First-principles data

formula, symmetry, method, result
W₃MoTe₈, Pmm2, rev-vdW-DF2, cell length a 3.536 Å; b lattice parameter 14.09 Å; unit-cell parameter c 6.126 Å
AgSn₂, I4/mmm, DFT (PBEsol), density of states within about 0.2 eV of the Fermi energy 0.389 states/eV per atom